Calculated properties

am-In2O3, In atom (bonded to 5 O; to 4 O without the defect; 3.25 Å from the defect) at an O vacancy holding one H (charge -1; as H on metal; the missing O was bonded to 3 In; nearest metals In at 1.7 Å, In at 1.9 Å, In at 2.2 Å, In at 3.3 Å and In at 3.7 Å) / HSE06 on r2SCAN geometries (remark: such values missed their lab check, which had only other elements; a learned potential made the glass; the structure isn't a minimum in HSE06; it may ionize in a larger cell; metals trap two of the electrons, and in HSE06 such forms are almost never as stable as charge +1) / QCC C_Q for In-115: -175 MHz
B-Ta2O5 (C2/c), Al on Ta's site / DD-RSH-CAM / distance of the Al atom from the lattice site, charge 0: 0.29 angstrom